compound  symmetry  method  aggregate shear-wave velocity VS [km/s]  Debye temperature ΘD from the average sound velocity [K]
Hf3 O2 Zn2 Zr3  #8  MACE-MPA-0 (machine-learned potential)  2.599  338.8
Ag2 Se3 Si1  #36  PBEsol  1.627  189.7
Fe1 Ru3 Sc4  #139  PBEsol  2.705  360.4
Al3 C2 N1 Ti6  #182  PET-OMat-S (machine-learned potential)  5.177  709.1
Ba6 Hg2 In3 Zn1  #71  MACE-MPA-0 (machine-learned potential)  1.668  164.1
Al5 Mn2 Sc1  #139  PBEsol  4.644  620.6
Ag6 Au3 Cu1  #5  EAM (force field)  1.655  218.5
Al1 Fe4 Hf4 In3 Ir2 Rh2  #42  PET-OMat-S (machine-learned potential)  2.600  344.2
Co1 Ga1 Ni2 Y4  #25  PET-OMat-S (machine-learned potential)  1.889  229.7
V6Pd3Ni2Ag  C2/m  r2SCAN  3.103  436.4
Lu1 O2 P2 Y1 Zn2  #10  MACE-MPA-0+D3(BJ) (machine-learned potential)  2.916  384.6
BeCd4SeS4  P1  PET-OMAD-S+D3(BJ) (machine-learned potential)  2.075  248.0
Ga3 Si1 Ti4 Zn4 Zr4  #23  PET-MAD-S 1.6 (machine-learned potential)  2.924  379.0
CaAlGaB2O7  R3c  MACE-MPA-0 (machine-learned potential)  3.640  507.1
Y3MnAl3SiGe  P-6  MACE-MPA-0 (machine-learned potential)  3.437  419.8
Ba1 Ir4 Sr3 Ta4  #107  PET-MAD-S 1.6 (machine-learned potential)  1.780  198.0
Al5 Cd1 Mn1  #40  PET-OMat-S (machine-learned potential)  3.208  417.8
Bi3 In3 Se4 Te2  #1  MACE-MPA-0 (machine-learned potential)  1.270  132.8
As7 Ga3 In5 N1  #146  PET-OMat-S (machine-learned potential)  2.005  233.2
Hf3 Mo2 Si4 Zr1  #38  PET-MAD-S 1.6 (machine-learned potential)  3.595  462.7
Hg3 Se2 Te3 Zn2  #8  MACE-MPA-0 (machine-learned potential)  1.519  160.6
Cu1 Hf1 Li1 S4 Zn1  #16  SevenNet-0 (machine-learned potential)  1.961  238.5
IrRhP4  Pc  SevenNet-l3i5 (machine-learned potential)  2.471  333.6
Ga2 N7 Sc5  #12  PBEsol  5.203  777.9